First-principles data

Task: estimate the r²SCAN+D3(BJ) result for TiTaAl₄ in I4̄m2.
Answer: density of electronic states g(E) within roughly 0.4 eV on either side of the Fermi level 0.450 states/eV per atom

Q: What does MS1 give for Ti substituting for Ta (site 3 of 3) in Ta3NbC4 in R-3m (5.56% Ti)?
A: The density of electronic states g(E) within roughly 0.4 eV on either side of the Fermi level is 0.318 states/eV per atom.

Q: What does hybrid DFT (HSE06) give for the neutral point defect Nᵢ in LaNi₆Ge₄ in P6̄m2 (33 atoms per supercell)?
A: The density of electronic states g(E) within roughly 0.4 eV on either side of the Fermi level is 0.398 states/eV per atom.

Q: What does DFT (r2SCAN) give for the point defect Zr_Ti in TiWMn₄ in F4̄3m (1/4 substitution)?
A: The density of electronic states g(E) within roughly 0.4 eV on either side of the Fermi level is 1.339 states/eV per atom.